We ran r2SCAN on an O atom (bonded to 3 Ga; 2.60 Å from the defect) at interstitial H (charge -1; as a hydroxyl; nearest metals Ga at 2.4 Å, Ga at 2.5 Å, Zn at 2.5 Å, Ga at 2.8 Å and In at 2.8 Å) in amorphous InGaZnO4 (cooled at 3 K/ps) (remark: not checked against measurements; a learned potential made the glass; the structure isn't a minimum in HSE06; metals trap two of the electrons, and in HSE06 such forms are almost never as stable as charge +1; includes a lasting rearrangement of the glass; without the cell's charged background, about 0.2 eV higher per unit of positive charge; with the core hole its sign may differ) and found that its initial-state ΔBE(O 1s) vs. the O mean in the defect-free film is 0.12 eV and its initial-state oxygen 1s core-electron binding energy minus that of the same atom without the defect is -0.21 eV.